Simulation summary

Crystal	Space group	Case	Theory	Remark	Result	experimental value
vacancy-ordered double perovskite potassium hexachlorostannate	Fm-3m	-	SCAN	doubtful: it includes the strain energy of another functional's geometry	formation energy -1.7 eV/atom	formation enthalpy = -1518 kJ/mol (single crystal, 298 K)
Sr2ZrSnO6	C2/m	-	PBEsol	without LO-TO splitting	maximum zone-center phonon frequency (no LO-TO splitting) 767 cm⁻¹	-
Ca2Au3As4	P4mm	-	LDA	-	formation energy -0.5 eV/atom	-
Ti2Nb2IrCu	P4/mmm	-	r²SCAN	-	ρ 9.400 g/cm3; mean nearest-neighbour distance 2.702 Å; a 3.099 Å; cell parameter along the c axis 9.884 Å; average distance from the Nb site to its 12 nearest neighbors 2.877 Å	-
KZnBi	P4/nmm	-	PBEsol	-	bulk modulus B0 22 GPa	-
Mn3Zn11	Immm	-1% biaxial strain in the (001) plane	r²SCAN	doubtful	E_strain 1.890 meV/atom; mean in-plane stress (negative in compression) -2.035 GPa	-
Ba2Rh2Zn	Immm	-	PET-MAD-S 1.6 (machine-learned potential)	-	lowest zone-centre optic mode frequency (negative when imaginary) 57.88 cm⁻¹	-
Sn3HfS3Se5	P3m1	+2% biaxial strain in the (0001) plane, other dimensions held	rev-vdW-DF2	-	calculated bandgap 0.6 eV	-